Computed values

ordered CdSn₀.₇₅Ge₀.₂₅As₂ (C2, monoclinic) / HSE (remark: doubtful: it includes the strain energy of another functional's geometry) / energy of mixing from CdSnAs2 and CdGeAs2 in the I-42d structure 4.642 meV/atom
ordered Hf₀.₂₅Zr₀.₇₅N (P4/mmm, tetragonal), P_N center (next to 6 Zr), substitution level 1/16 / SevenNet-0 (machine-learned potential) / substitution energy 2.63 eV
Cs2CaClI3 (Immm), (100) surface, 10.7 Å film / HISS / ionization potential 6.38 eV
Sc5Si3 (P63/mcm), Sn substituting for Sc (15-fold site), 1 in 20 / HSE03 / density of states within about 0.4 eV of the Fermi level 0.487 states/eV per atom